First-principles data

When the gas-phase reaction Cu(NH2) → Cu + NH2 is calculated with CCSD(T)//PBE0-D3(BJ) (remark: not checked against measurements; the program warned about an electronic state), the bond dissociation enthalpy, ΔH_298 is 262.1 kJ mol⁻¹.